DFT results

Q: What does DFT (r2SCAN) give for K2NiF4-type rubidium tetrafluorozincate?
A: The formation energy per atom is -2.86 eV atom⁻¹.

Q: What does r2SCAN+D4 give for Na2CuGaF6 in C2/m?
A: The cell volume per atom is 13.6 Å³/atom.

Q: What does hybrid DFT (HSE06) give for La2Ge2Te in R-3m?
A: The formation energy per atom is -1.23 eV atom⁻¹.

Task: estimate the TASK result for InGa4AlAs6 in P3m1.
Answer: harmonic mean of the directional hole effective masses 0.251 m₀

Task: estimate the DFT (r2SCAN) result for Fr6Se2IBr in P-6m2 ((0001) plane strained biaxially by +2%).
Answer: lattice constant a 8.872 Å, crystal density 4.639 g cm⁻³, avg. NN distance rNN 3.643 Å, shortest Br–X distance (X in the first shell) 4.436 Å and longest Br–X distance (X = first-shell neighbor) 4.436 Å

Q: What does rev-vdW-DF2 give for halite (sodium chloride)?
A: The formation energy per atom is -1.97 eV atom⁻¹.
Experimentally, NaCl (Fm-3m) has a formation enthalpy of -411 kJ/mol (298 K, bomb calorimetry).

Q: What does DFT (PBEsol) give for SrPbFeNbO6 in F-43m (remark: not the ground state)?
A: The density of electronic states g(E) within roughly 0.4 eV on either side of the Fermi level is 0.227 states/eV per atom and the maximum zone-centre vibrational frequency of the computational cell is 746.8 cm⁻¹.

Q: What does hybrid DFT (HSE06) give for IrPtAl2 in Pmmm?
A: The cell volume per atom is 13.9 Å³/atom.

Q: What does PET-OMat-S (machine-learned potential) give for Ir2Ni2GeSi in P4mm?
A: The c44 is 70.02 GPa, the Poisson's ratio (Voigt–Reuss–Hill average) is 0.356, the aggregate compressional wave velocity VP is 4.896 km s⁻¹, the polycrystalline shear wave velocity is 2.312 km s⁻¹ and the Debye temperature from elastic wave velocities is 328.9 K.

Task: estimate the vdW-DF2 result for β-gallium selenide in P63/mmc (external pressure of 2 GPa) (remark: doubtful: the gap is so narrow that the bands may be crossed or inverted).
Answer: calculated electronic band gap 0.10 eV
Measurements on GaSe (hexagonal, P63/mmc) at ambient pressure find a band gap of 2.09 eV.

Q: What does PBEsol+DMFT give for Hf3TiRh4P4 in P-43m?
A: The calculated electronic band gap is 1.14 eV.

Q: What does B1WC give for CsK2Au3Br6 in C2/m?
A: The calculated electronic band gap is 4.47 eV.

Task: estimate the r2SCAN+D3(BJ) result for NbCdI4 in C2/m (lattice fixed to that of VCdI4).
Answer: calculated electronic band gap 0.00 eV

Task: estimate the CAM-B3LYP result for Al3PAsSb in Cm.
Answer: calculated electronic band gap 4.30 eV

Q: What does HSEsol give for TaIrPtZn in I-4m2?
A: The density of electronic states g(E) within roughly 0.4 eV on either side of the Fermi level is 0.129 states/eV per atom.

Task: estimate the DFT (PBEsol) result for Ca6MgCd3Ga2 in I4mm.
Answer: density of electronic states g(E) within roughly 0.4 eV on either side of the Fermi level 0.612 states/eV per atom

Q: What does hybrid DFT (HSE06) give for Ba4Se3SI4 in C2?
A: The crystal density is 4.648 g cm⁻³, the avg. NN distance rNN is 3.017 Å, the lattice constant a is 19.36 Å, the b-axis length is 6.284 Å, the c is 8.331 Å and the lattice parameter β (conventional cell) is 110.8 deg.

Q: What does hybrid DFT (HSE06) give for Ta4GaInC2 in P-6m2?
A: The density of electronic states g(E) within roughly 0.2 eV on either side of the Fermi level is 0.317 states/eV per atom.

Q: What does rVV10 give for Se2I in C2/m (remark: without LO-TO splitting)?
A: The highest optical phonon frequency at Γ is 218 cm⁻¹.

Q: What does PBEsol+DMFT give for ScRh2PtB in P4/mmm?
A: The max. long-lived d moment (PM state) is 0.034 μB and the maximum short-time (τ = 0) d-shell moment is 1.186 μB.

Task: estimate the DFT (r2SCAN) result for BaCoCuP2 in I-4m2.
Answer: lowest zone-center optical phonon frequency (negative if imaginary) 89.02 cm⁻¹

Task: estimate the hybrid DFT (HSE06) result for RuPt2Al4 in R-3m.
Answer: formation energy per atom -1.12 eV atom⁻¹

Q: What does HISS+SOC give for CsK4CuO2S in P4/mmm (lattice fixed to that of RbK4CuO2S)?
A: The calculated electronic band gap is 3.26 eV.

Task: estimate the DFT (r2SCAN) result for TiV2Ga3 in Cmmm (under uniaxial strain of +2.4% in the [010] direction, other dimensions fixed) (remark: without LO-TO splitting).
Answer: highest optical phonon frequency at Γ 311 cm⁻¹